gas-phase reaction AlCl2(NHiPr) → AlCl2 + NHiPr by a collision-limit estimate on ωB97M(2)//PBE0-D3(BJ) (remark: not checked against measurements) → log10 of an upper bound on the high-pressure rate constant in s⁻¹ (200 °C) -26.9, log10 of an upper bound on the high-pressure rate constant in s⁻¹ (300 °C) -18.7, log10 of an upper bound on the high-pressure rate constant in s⁻¹ (400 °C) -12.9
Co at the interface of a Σ13 (431)[-111] symmetric tilt bicrystal of fcc Cu, dopant on Cu site, 1.02 dopant atoms/nm² by LDA + Landauer transport (remark: the same calculation in r2SCAN missed its lab check on pure metals' clean boundaries; the functionals differ widely on the added resistance; what a magnetic solute adds depends strongly on the functional; may not be converged) → specific resistance added to the clean boundary's 0.108 fΩ m², specific resistance 0.245 fΩ m², mean electron reflection probability 22.1 %, Landauer conductance per area 0.9028 ×10¹⁵ S/m²
clean Ru(0001) surface, full inhibitor layer of pivalic acid (bound by tBuCOOH → C5H9O2* + ½ H2), in-plane cell area 1.57 nm², areal density of 3.8 molecules/nm² by RPBE//r2SCAN+rVV10 (remark: r2SCAN+rVV10 missed its lab check on layers' densities and losses) → mean reaction energy per molecule 0.36 eV, reaction energy of putting back the most weakly held molecule 1.53 eV
gas-phase reaction Si(OCH3)3(CH2CH2CH3) + SiH(OSiH3)3 → Si(OCH3)2(CH2CH2CH3)(Si(OSiH3)3) + CH3OH, second reactant: a molecular model of a hydride; surface modeled: silica by PBE0-D3(BJ)//ωB97X-D3(BJ) (remark: not checked against measurements) → activation enthalpy at 298 K (from separated reactants, singlet path) 224.7 kJ/mol
aqueous-phase Si–N bond cleavage by H2O in the silicon nitride model cluster Si(NH₂)₃-NH₂, associative mechanism, in pure water, 3 extra water molecules treated explicitly by ωB97M-V/SMD//B3LYP-D4 (remark: this method missed its lab check; the change with temperature is unreliable; ωB97M-V's Si-N barriers are far below those from measured etch rates) → Gibbs energy barrier at 80 °C (largest rise from the reactants or any minimum reached first) 83.5 kJ/mol, log10 of the Eyring rate per bond in s⁻¹ (80 °C, in pure water) 0.5, Gibbs energy barrier at 160 °C (largest rise from the reactants or any minimum reached first) 96.4 kJ/mol, log10 of the Eyring rate per bond in s⁻¹ (160 °C, in pure water) 1.3
aq. reaction producing SiHF(OH)₂ + SiH₄ from HF + SiH(OH)₂(SiH₃), solutes in molecular (undissociated) form, 1 M in pure water, implicit solvation only by DLPNO-CCSD(T)/CBS//B3LYP-D4 plus ωB97M-V/SMD solvation (remark: checked against only a few measurements; the continuum hydrates HF too weakly) → Gibbs energy of reaction at 25 °C -164.0 kJ/mol
vacuum-separated HfO₂ (112) slab containing 8 cation planes and constructed from the tetragonal structure (space group P42/nmc), both surfaces with 2 × (2 F in place of one O) per 36 Å² cell each, indexed to a 3.6 Å × 3.6 Å × 5.2 Å cell by r2SCAN+rVV10 (remark: not checked against measurements; it may have no barrier to the lower form; only metastable) → change from the bulk in the spacing between cation layers 7 and 8 (counted from the face with the higher vacuum level) -5.2 %
an isolated pair of neutral C and S atoms, lowest electronic state found, relative to the separate atoms by scalar-relativistic MP2 (remark: not checked against measurements) → interaction energy (0.35 Å apart) 702.9 eV, interaction energy (0.4 Å apart) 498.8 eV, interaction energy (0.45 Å apart) 363.7 eV, interaction energy (0.5 Å apart) 272.5 eV, interaction energy (0.6 Å apart) 164.5 eV, interaction energy (0.7 Å apart) 105.8 eV